Calculated properties

Compound & Space group & Functional & Enthalpy of formation [eV atom⁻¹] \\
\hline
MgTlSbBr$_{6}$ & P$\bar{3}$1m & HSE06 & -1.06 \\
GaIn$_{6}$Sr$_{2}$ & P$\bar{3}$m1 & LDA & -0.41 \\